- HfZrN2 (space group P-6m2): PBEsol volume 12 Å³ per atom
- RuGe (space group Pm-3m, #221): PET-OMAD-S (machine-learned potential) volume 13 Å³ per atom
- Li4SrN2 (space group I41/amd, #141): MACE-MPA-0 (machine-learned potential) volume 14 Å³ per atom
- HfTiSe2Te2 (space group P2/m): LDA volume 24 Å³ per atom
- CdMgSSe (space group P3m1): PBEsol volume 25 Å³ per atom
- Ga3Al2P4As (space group Imm2, #44): PBE volume 21 Å³ per atom
- Hg4SeS3 (space group P-43m, #215): RPBE+D3 volume 27 Å³ per atom
- InGaAl2O6 (space group R3, #146): r2SCAN+D4 volume 10 Å³ per atom